MACE-MPA-0 (machine-learned potential) gives MgBiO3 in R-3 a formation energy of -1.78 eV/atom. optB88-vdW gives CdPb5S2Se4 in P1 (remark: doubtful: it includes the strain energy of another functional's geometry) a formation energy of -0.62 eV/atom. r2SCAN meta-GGA gives PdIn2F6 in Fm-3m a formation energy of -1.67 eV/atom. r2SCAN meta-GGA predicts that TiIrSi in P-62m has a formation energy of -1.04 eV/atom. r2SCAN+D3(BJ)-ATM predicts that MgAg2SnS4 in P-42m has a formation energy of -0.70 eV/atom. optPBE-vdW gives Mo2STe3 in P-3m1 a formation energy of -0.38 eV/atom. r2SCAN meta-GGA gives ZnHOF in Pmn21 a formation energy of -1.80 eV/atom. Measurements on NbGe2 (P6222) find a formation enthalpy of -20.8 kcal/mol (298 K). AM05 gives niobium digermanide (NbGe2) in Fddd (remark: doubtful: it includes the strain energy of another functional's geometry) a formation energy of -0.41 eV/atom. r2SCAN meta-GGA predicts that B5N4P in Imm2 has a formation energy of -0.79 eV/atom. DFT (PBEsol) gives VHf2NbC4 in Cmmm a formation energy of -0.70 eV/atom. RPA@PBEsol gives Zr2Sn in I4/mmm (remark: doubtful: it includes the strain energy of another functional's geometry) a formation energy of -0.51 eV/atom. When ZnSnP2 (I-42d) is measured, the formation enthalpy is -86.6 kJ/mol. GAM predicts that chalcopyrite zinc tin phosphide in I-42d has a formation energy of -0.08 eV/atom.